Calculated properties

When tetragonal TiFeCo2Ir2Al2 [P-4m2, no. 115] is calculated with r²SCAN, the bulk modulus is 211 GPa. When rhombohedral GeSbTe3 [R-3, no. 148] is calculated with r2SCAN+rVV10, the bulk modulus is 25 GPa. When triclinic Sr3Ca5Mn5Ti3O24 [P1, no. 1] is calculated with r2SCAN+U, the bulk modulus is 188 GPa. We ran r²SCAN on tetragonal Rb3NiO2 [P41212, no. 92] and found that its bulk modulus is 24 GPa.